Computed values

Crystal & Space group & Case & Method & Result \\
\hline
PdNi6AuIn4 & Pmm2 & +1.6% biaxial strain in the (001) plane & PBE & longest Pd bond length in the first coordination shell 2.638 Å; εzz (z normal to the (001) plane) -1.406 % \\
Fe₂PtPd₃Ni₂ & Amm2, #38 & uniaxial strain ε = +1.2% along [010] & PBEsol & longest Pd bond length in the first coordination shell 2.774 Å; average transverse strain -0.464 % \\
PtPdSi2 & Pmn21 & +2.4% uniaxial strain along [100] & PBEsol & longest Pd bond length in the first coordination shell 2.898 Å; average transverse strain -0.907 % \\
MnFe₂Pd₃Ni₆ & Pm, #6 & uniaxial strain ε = +1.5% along [001] & PBEsol & longest Pd bond length in the first coordination shell 2.710 Å; average transverse strain -0.480 % \\
FePtPdNi & Pmmm, #47 & (010) biaxial strain, ε = -3.6% & PBE & longest Pd bond length in the first coordination shell 2.735 Å; εzz (z normal to the (010) plane) 4.000 % \\
Pd₂Se₃S & P2₁, #4 & (001) biaxial strain, ε = +2% & rev-vdW-DF2 & longest Pd bond length in the first coordination shell 2.533 Å; εzz (z normal to the (001) plane) -5.022 % \\
PtPdGeSi & Pm, #6 & (010) biaxial strain, ε = +3% & PBEsol & longest Pd bond length in the first coordination shell 3.151 Å; εzz (z normal to the (010) plane) -4.431 % \\
Co₃Pd & Imm2, #44 & - & PBEsol & longest Pd bond length in the first coordination shell 2.568 Å \\
Pt5PdGe2Si & Amm2 & +1.6% biaxial strain in the (001) plane & PBEsol & longest Pd bond length in the first coordination shell 2.891 Å; εzz (z normal to the (001) plane) -2.108 % \\
Fe₄Pt₃Pd & Cmmm, #65 & (010) biaxial strain, ε = -0.5% & PBE & longest Pd bond length in the first coordination shell 2.725 Å; εzz (z normal to the (010) plane) 0.330 % \\
PdNi₃GeSi & Pmma, #51 & at 1.5 GPa & PBE & longest Pd bond length in the first coordination shell 2.805 Å; dilatation ΔV/V -0.860 % \\
Co₅Pd₃ & C2/m, #12 & uniaxial strain ε = -3% along [010] & PBEsol & longest Pd bond length in the first coordination shell 2.673 Å; average transverse strain 0.877 % \\